Within r2SCAN+D3(BJ), silicon carbide (space group P3m1) (remark: doubtful: it includes the strain energy of another functional's geometry) is found to have an energy per atom referenced to the P63mc structure of 0.97 meV/atom.
Within GGA-PBEsol, 15R-zinc sulfide is found to have an energy per atom referenced to the P63mc structure of 0.33 meV/atom.